Calculations on an O atom (bonded to 3 In and 1 Zn; 3.98 Å from the defect) at an O vacancy holding two H (charge 0; as two H on metals; the missing O was bonded to 2 In and 1 Ga; nearest metals Ga at 1.7 Å, In at 2.0 Å, In at 2.4 Å, Ga at 3.3 Å and Zn at 3.8 Å) in amorphous InGaZnO4 of low density (4.75 g/cm³) with LAK on r2SCAN geometries (remark: such values missed their lab check; a learned potential made the glass) yield a ¹⁷O quadrupolar coupling constant C_Q of 0.81 MHz.